Computed values

With HSE06, we obtain for MgZrNi4 in F-43m a Hill-averaged Poisson ratio of 0.311, an isotropic aggregate V_P of 5.867 km/s, a transverse wave speed c_T in a polycrystalline solid of 3.074 km/s and a θ_D from elastic constants of 434.3 K.
With r2SCAN, we obtain for Cs2PdF6 in Fm-3m, #225 (keeping the Fr2PdF6 lattice) a Hill-averaged Poisson ratio of 0.287, an isotropic aggregate V_P of 2.268 km/s, a transverse wave speed c_T in a polycrystalline solid of 1.240 km/s and a θ_D from elastic constants of 148.0 K.
With PBEsol, we obtain for V3W5 in Im-3m, #229 a Hill-averaged Poisson ratio of 0.318, an isotropic aggregate V_P of 5.358 km/s, a transverse wave speed c_T in a polycrystalline solid of 2.770 km/s and a θ_D from elastic constants of 377.4 K.
Calculations on Cs2CeI6 in Fm-3m, #225 with PBEsol yield a Hill-averaged Poisson ratio of 0.303, an isotropic aggregate V_P of 1.911 km/s, a transverse wave speed c_T in a polycrystalline solid of 1.017 km/s and a θ_D from elastic constants of 95.11 K.
Calculations on Cu3N in Pm-3m with r2SCAN yield a Hill-averaged Poisson ratio of 0.356, an isotropic aggregate V_P of 5.427 km/s, a transverse wave speed c_T in a polycrystalline solid of 2.564 km/s and a θ_D from elastic constants of 360.0 K.
Calculations on NbIrSi in F-43m, #216 (keeping the NbIrGe lattice) with HSE06 yield a Hill-averaged Poisson ratio of 0.293, an isotropic aggregate V_P of 5.709 km/s, a transverse wave speed c_T in a polycrystalline solid of 3.091 km/s and a θ_D from elastic constants of 394.3 K.
Calculations on antifluorite Rb2O with AM05 yield a Hill-averaged Poisson ratio of 0.339, an isotropic aggregate V_P of 2.998 km/s, a transverse wave speed c_T in a polycrystalline solid of 1.480 km/s and a θ_D from elastic constants of 167.2 K.
Calculations on IrAu7 in Fm-3m, #225 with r2SCAN yield a Hill-averaged Poisson ratio of 0.458, an isotropic aggregate V_P of 3.199 km/s, a transverse wave speed c_T in a polycrystalline solid of 0.888 km/s and a θ_D from elastic constants of 117.0 K.
With PBEsol, we obtain for Mo3IrN in Pm-3m, #221 (keeping the Cr3IrN lattice) a Hill-averaged Poisson ratio of 0.303, an isotropic aggregate V_P of 8.916 km/s, a transverse wave speed c_T in a polycrystalline solid of 4.743 km/s and a θ_D from elastic constants of 715.6 K.
With r2SCAN, we obtain for CuNi3S4 in P-43m, #215 a Hill-averaged Poisson ratio of 0.303, an isotropic aggregate V_P of 4.264 km/s, a transverse wave speed c_T in a polycrystalline solid of 2.268 km/s and a θ_D from elastic constants of 298.1 K.
With SevenNet-l3i5 (machine-learned potential), we obtain for Ru2NiSnSi2 in P4/mmm, #123 (keeping the Ru2NiGeSi2 lattice) a Hill-averaged Poisson ratio of 0.411, an isotropic aggregate V_P of 6.097 km/s, a transverse wave speed c_T in a polycrystalline solid of 2.368 km/s and a θ_D from elastic constants of 341.2 K.
Calculations on Ta7Pd in Pm-3, #200 with r2SCAN yield a Hill-averaged Poisson ratio of 0.321, an isotropic aggregate V_P of 4.524 km/s, a transverse wave speed c_T in a polycrystalline solid of 2.324 km/s and a θ_D from elastic constants of 296.4 K.
Calculations on inverse perovskite Sc3InN with PBEsol yield a Hill-averaged Poisson ratio of 0.192, an isotropic aggregate V_P of 6.786 km/s, a transverse wave speed c_T in a polycrystalline solid of 4.190 km/s and a θ_D from elastic constants of 532.9 K.
Calculations on Rb2CuRhF6 in Fm-3m with PBEsol yield a Hill-averaged Poisson ratio of 0.357, an isotropic aggregate V_P of 4.511 km/s, a transverse wave speed c_T in a polycrystalline solid of 2.127 km/s and a θ_D from elastic constants of 294.6 K.
With LDA, we obtain for KBaAs in F-43m, #216 a Hill-averaged Poisson ratio of 0.308, an isotropic aggregate V_P of 3.352 km/s, a transverse wave speed c_T in a polycrystalline solid of 1.766 km/s and a θ_D from elastic constants of 176.9 K.
Calculations on CaBi2O4 in Fd-3m, #227 with PBEsol yield a Hill-averaged Poisson ratio of 0.364, an isotropic aggregate V_P of 4.528 km/s, a transverse wave speed c_T in a polycrystalline solid of 2.093 km/s and a θ_D from elastic constants of 271.4 K.
Calculations on VCo2 in Fd-3m, #227 with PBEsol yield a Hill-averaged Poisson ratio of 0.288, an isotropic aggregate V_P of 7.160 km/s, a transverse wave speed c_T in a polycrystalline solid of 3.908 km/s and a θ_D from elastic constants of 583.1 K.
Calculations on Sc4SiTe3 in Pm-3m, #221 with r2SCAN yield a Hill-averaged Poisson ratio of 0.252, an isotropic aggregate V_P of 5.071 km/s, a transverse wave speed c_T in a polycrystalline solid of 2.920 km/s and a θ_D from elastic constants of 333.4 K.
With HSE06, we obtain for Sc3BiN in Pm-3m, #221 (keeping the Sc3InN lattice) a Hill-averaged Poisson ratio of 0.284, an isotropic aggregate V_P of 5.416 km/s, a transverse wave speed c_T in a polycrystalline solid of 2.974 km/s and a θ_D from elastic constants of 379.4 K.
Calculations on YIn3N4 in Pm-3m, #221 with LDA yield a Hill-averaged Poisson ratio of 0.250, an isotropic aggregate V_P of 6.446 km/s, a transverse wave speed c_T in a polycrystalline solid of 3.722 km/s and a θ_D from elastic constants of 526.2 K.
With HSE06, we obtain for CoAu3 in Pm-3m (on the lattice of CoPt3) a Hill-averaged Poisson ratio of 0.498, an isotropic aggregate V_P of 3.842 km/s, a transverse wave speed c_T in a polycrystalline solid of 0.249 km/s and a θ_D from elastic constants of 34.69 K.
With PBEsol, we obtain for Pb3P4 in P-43m, #215 a Hill-averaged Poisson ratio of 0.186, an isotropic aggregate V_P of 2.542 km/s, a transverse wave speed c_T in a polycrystalline solid of 1.578 km/s and a θ_D from elastic constants of 175.5 K.
With MEAM (force field), we obtain for Mn2Fe3Co2 in Cm, #8 a Hill-averaged Poisson ratio of 0.379, an isotropic aggregate V_P of 5.162 km/s, a transverse wave speed c_T in a polycrystalline solid of 2.282 km/s and a θ_D from elastic constants of 337.8 K.
With PBEsol, we obtain for Mo3Pd in Pm-3n, #223 a Hill-averaged Poisson ratio of 0.352, an isotropic aggregate V_P of 5.981 km/s, a transverse wave speed c_T in a polycrystalline solid of 2.860 km/s and a θ_D from elastic constants of 387.4 K.
Calculations on Pd3Se4 in Fd-3m, #227 (keeping the Mn3Se4 lattice) with r2SCAN yield a Hill-averaged Poisson ratio of 0.391, an isotropic aggregate V_P of 3.747 km/s, a transverse wave speed c_T in a polycrystalline solid of 1.588 km/s and a θ_D from elastic constants of 190.6 K.
Calculations on SiGeO4 in I-4, #82 with PBEsol (remark: doubtful: two programs disagree under PBEsol) yield a Hill-averaged Poisson ratio of 0.176.
Calculations on CaSiSe3 in Pm-3m with PBEsol yield a Hill-averaged Poisson ratio of 0.311, an isotropic aggregate V_P of 4.726 km/s, a transverse wave speed c_T in a polycrystalline solid of 2.477 km/s and a θ_D from elastic constants of 290.8 K.
Calculations on UPdCu4 in F-43m with r2SCAN yield a Hill-averaged Poisson ratio of 0.315, an isotropic aggregate V_P of 4.675 km/s, a transverse wave speed c_T in a polycrystalline solid of 2.429 km/s and a θ_D from elastic constants of 334.6 K.
With HSE06, we obtain for Ta7Ru in Im-3m, #229 a Hill-averaged Poisson ratio of 0.394, an isotropic aggregate V_P of 4.147 km/s, a transverse wave speed c_T in a polycrystalline solid of 1.735 km/s and a θ_D from elastic constants of 225.8 K.
With r2SCAN, we obtain for cubic perovskite CsCdCl3 a Hill-averaged Poisson ratio of 0.293, an isotropic aggregate V_P of 3.846 km/s, a transverse wave speed c_T in a polycrystalline solid of 2.081 km/s and a θ_D from elastic constants of 224.8 K.
Calculations on TaIr2 in Fd-3m, #227 (keeping the TaCo2 lattice) with r2SCAN yield a Hill-averaged Poisson ratio of 0.331, an isotropic aggregate V_P of 6.851 km/s, a transverse wave speed c_T in a polycrystalline solid of 3.442 km/s and a θ_D from elastic constants of 490.8 K.
With PBEsol, we obtain for CaCdCu4O6 in P21/m, #11 a Hill-averaged Poisson ratio of 0.323, an isotropic aggregate V_P of 4.547 km/s, a transverse wave speed c_T in a polycrystalline solid of 2.323 km/s and a θ_D from elastic constants of 339.2 K.